r²SCAN gives CaAgAu$_2$Zn$_2$ (P$\bar{3}$m1) a nearest neighbours (Au–Zn) of 2.59 Å, a nearest neighbours (Ag–Zn) of 2.87 Å and a nearest neighbours (Ca–Au) of 3.17 Å.
r²SCAN predicts that Ta2V3P2 (C2/m) has a states at the Fermi level of 0.74 per eV per atom.
r²SCAN predicts that Mg2Ag3Al (Cmmm) has a resistivity times mean free path along worst axis of 13.9 ×10⁻¹⁶ Ω m².
r²SCAN predicts that Pt$_2$AuZn$_2$ (P4/mbm) has an electrons per atom (filled shells, Pt 5d) of 9.3, a band centre from the Fermi level (filled shells, Pt 5d) of -3.13 eV, an electrons per atom (filled shells, Au 5d) of 9.8, a band centre from the Fermi level (filled shells, Au 5d) of -4.11 eV, an electrons per atom (filled shells, Zn 3d) of 10 and a band centre from the Fermi level (filled shells, Zn 3d) of -7.19 eV.
r²SCAN predicts that SrCu$_2$Al$_5$ (Immm) has a volume of 17.8 Å³ per atom.
r²SCAN gives YScIr2 (P4/mmm) an electrons per atom (filled shells, Y 4d) of 2.2, a band centre from the Fermi level (filled shells, Y 4d) of -2.88 eV, an electrons per atom (filled shells, Sc 3d) of 1.8, a band centre from the Fermi level (filled shells, Sc 3d) of -2.88 eV, an electrons per atom (filled shells, Ir 5d) of 8.1 and a band centre from the Fermi level (filled shells, Ir 5d) of -2.75 eV.
r²SCAN predicts that Na$_3$Eu(PO$_4$)$_2$ (C2/m) has a mean Bader charge (Na) of 0.89 e, a mean Bader charge (Eu) of 2.19 e, a mean Bader charge (P) of 3.87 e and a mean Bader charge (O) of -1.58 e.
r²SCAN predicts that Rh$_5$Ge$_3$ (Pbam) has a width of hyperbolic range of 0.00 eV and a mean interband ε2 from 800 to 2500 nm of 38.
HSE06 predicts that MgGa2SnO6 (R3) has a calculated least direct gap of 4.48 eV, a calculated band gap with spin-orbit coupling of 4.30 eV and a calculated least direct gap with spin-orbit coupling of 4.48 eV.
r²SCAN predicts that La$_4$RhAg (C2/c) has a net magnetic moment of 0.05 μB per atom.
HSE06 predicts that NaMnInBr$_4$ (P2$_1$/m) has a sizes of the largest moments within atomic spheres (Mn) of 4.40 μB.
r²SCAN gives LiLa$_2$Pt$_4$Si$_3$ (P$\bar{4}$m2) a width of hyperbolic range of 0.00 eV and a mean interband ε2 from 800 to 2500 nm of 32.
r²SCAN gives CuCrSnS$_4$ (Imma) a mean Bader charge (Cu) of 0.60 e, a mean Bader charge (Cr) of 1.41 e, a mean Bader charge (Sn) of 1.68 e and a mean Bader charge (S) of -0.92 e.
r²SCAN predicts that Cu$_3$Ag (P$\bar{1}$) has a mean Bader charge (Cu) of 0.05 e and a mean Bader charge (Ag) of -0.16 e.
r2SCAN + spin-orbit coupling predicts that K2NaInSb2 (Cmce) has a valence spin splitting of 0.00 meV, a valence spin splitting coefficient α of 0.00 eV Å, a conduction spin splitting of 0.00 meV and a conduction spin splitting coefficient α of 0.00 eV Å.
r²SCAN predicts that In$_{12}$Ga$_3$Sn (Pmmm) has a states at the Fermi level per eV per atom of its element (In 5s) of 0.13, a states at the Fermi level per eV per atom of its element (In 5p) of 0.28, a states at the Fermi level per eV per atom of its element (Ga 4s) of 0.11, a states at the Fermi level per eV per atom of its element (Ga 4p) of 0.33, a states at the Fermi level per eV per atom of its element (Sn 5s) of 0.086 and a states at the Fermi level per eV per atom of its element (Sn 5p) of 0.45.